First-principles data

With PET-OMat-S (machine-learned potential), we obtain for CoNiSi2 in Pmc21 (-2.4% biaxial strain in the (001) plane) a mean atomic volume of 11.6 Å³ per atom. Calculations on BaSn₂PAs in P4mm with DFT-PBEsol yield a mean atomic volume of 33.1 Å³ per atom. Calculations on In₂Ga₃AlP₆ in P3m1 with GFN1-xTB (tight binding) yield a lowest ω_opt(Γ) (< 0 if imaginary) of 37.30 1/cm. Calculations on TlIn2P3 in P3m1 with SevenNet-l3i5 (machine-learned potential) yield a Voigt–Reuss–Hill shear modulus of 31.67 GPa, an E_VRH of 78.58 GPa, a C11 of 98.54 GPa, a C12 of 31.15 GPa, a C13 of 24.82 GPa and a C33 of 96.03 GPa. With HSE06@PBE, we obtain for a 2D sheet of ordered In₀.₇₅Ga₀.₂₅Se a CBM depth below vacuum of 3.93 eV. Calculations on ordered Sn₀.₅Ge₂.₅N₄ in R-3m (uniaxial [1-100] strain of +2%, laterally clamped) with DFT-PBEsol (remark: doubtful) yield a hole effective mass (harmonic mean over directions) of 0.807 mₑ. With rev-vdW-DF2, we obtain for RhAl2 in P4/mmm an electronic density of states near the Fermi level (within about 0.2 eV) of 0.405 states/eV per atom and a Fermi velocity averaged over the Fermi surface of 7.274 10⁵ m/s. Calculations on ordered Si₀.₅Sn₀.₅ in Imm2 with DFT (LDA) yield a theoretical band-gap energy of 0.00 eV. Calculations on Ba₂ZrSnO₆ in P4/mmm (biaxially strained by +2.4% in the (001) plane) with DFT-PBE yield a lattice parameter along the a axis of 4.314 Å, a c lattice constant of 8.249 Å, a mass density of 6.279 g/cc, a mean nearest-neighbour distance of 2.277 Å, a distance from tin to the closest atom in its first coordination shell of 2.045 Å and a d_max from Sn to its first coordination shell of 2.157 Å. With DFT-PBEsol, we obtain for Co₂AgAl₂ in R-3m a mean atomic volume of 13.3 Å³ per atom. Calculations on ordered Hf₀.₂₅Zr₀.₇₅O₂ in Pmm2 (biaxially strained by -1% in the (001) plane) with DFT-PBEsol yield an energy relative to the unstrained structure of 4.338 meV per atom and an avg. in-plane stress (+ = tension) of -5.976 GPa. With SevenNet-0 (machine-learned potential), we obtain for Pb₂SnTaO₆ in P4/mmm a lowest ω_opt(Γ) (< 0 if imaginary) of -96.69 1/cm. With DFT-PBEsol, we obtain for 4H-Ag in P63/mmc (started as P63/mmc) a bulk modulus K of 118 GPa. Measurements on Ag (fcc, Fm-3m) find a bulk modulus of 104 GPa (293 K, adiabatic). Calculations on CuO2 in Cmcm (at 10 GPa) with r2SCAN+D3(BJ) yield an electronic density of states near the Fermi level (within about 0.2 eV) of 0.775 states/eV per atom. With DFT-PBE, we obtain for TaSiC2 in P3m1 (+1.5% biaxial strain in the (0001) plane) a lattice parameter along the a axis of 3.270 Å, a c lattice constant of 10.92 Å, a mass density of 7.656 g/cc, a mean nearest-neighbour distance of 1.983 Å, a distance from tantalum to the closest atom in its first coordination shell of 2.040 Å and a d_max from Ta to its first coordination shell of 2.177 Å. Calculations on delafossite copper indium oxide in R-3m (-3% biaxial strain parallel to (0001), zero out-of-plane strain) with DFT-PBEsol yield a mean nearest-neighbour distance of 1.890 Å, a distance from indium to the closest atom in its first coordination shell of 2.146 Å and a d_max from In to its first coordination shell of 2.146 Å.